| Compound | Case | Theory | Remark | ¹H isotropic hyperfine parameter a [MHz] | Smallest-magnitude principal value of the ¹H hyperfine tensor [MHz] | ¹H hyperfine coupling tensor principal component (intermediate in magnitude) [MHz] | A_max(¹H) (hyperfine principal value of largest magnitude) [MHz] |
|---|---|---|---|---|---|---|---|
| non-crystalline InGaZnO₄ formed by cooling at 270 kelvin per picosecond | H atom (neighbours Ga at 1.56 Å (which has 3 O); nearest O at 2.76 and 2.79 Å) at an O vacancy holding one H (charge 0; as H on metal; the missing O was bonded to 1 In, 1 Ga and 2 Zn; nearest metals Ga at 1.9 Å, Zn at 2.4 Å, Zn at 2.5 Å, In at 2.9 Å and Ga at 3.4 Å) | HSE06 on r²SCAN geometries | not checked against measurements; a learned potential made the glass; this form is never the stable one in HSE06 | 4.5 | 3.0 | 3.1 | 7.5 |